Simulation summary

crystal; symmetry; theory; enthalpy of mixing ΔH_mix from the Cc end members AgGe2P3 and AgGe2As3 [meV per atom]
Ag2Ge4As5P; P1; r2SCAN; 3.224